1. amorphous 2:1:3 indium-gallium-zinc oxide, O atom (bonded to 2 In and 1 Zn at 1.98 to 2.09 Å), pristine, quenched model 5: r²SCAN (remark: such values missed their lab check; a learned potential made the glass) oxygen-17 quadrupolar coupling C_Q 4.98 MHz, EFG asymmetry parameter η 0.49